Calculations on tetragonal PbFeO2 in P4/mmm with SevenNet-l3i5 (machine-learned potential) (remark: doubtful: it relaxed to a cell whose proportions differ from the given one's by over 8%) yield a lowest q = 0 optical phonon frequency ν_opt (minus sign if imaginary) of -199.0 cm⁻¹.